compound; symmetry; theory; E_f [eV atom⁻¹]
Al2OSc4; I4/mmm, no. 139; r2SCAN; -1.14
As3Ga4Sb; P-43m, no. 215; r2SCAN+rVV10; -0.35
Ga2Mg3Y; Immm, no. 71; r2SCAN; -0.34
TaNi2; I4/mmm; r2SCAN; -0.32
CaF4Sn; P4/mmm, no. 123; r2SCAN; -3.24
AlCuNi; P3m1, no. 156; r2SCAN; -0.39
double perovskite BiLuO6Sr2; -; r2SCAN; -2.67
Al2N3Ti5; R-3m, no. 166; r2SCAN; -1.42
Mg4N4Ti; P-1, no. 2; r2SCAN; -1.17
Rh2V; Pnma, no. 62; r2SCAN; -0.42
trirutile O6Ta2V; -; r2SCAN; -2.97
weberite-type O7TaY3; C2221, no. 20; r2SCAN; -3.71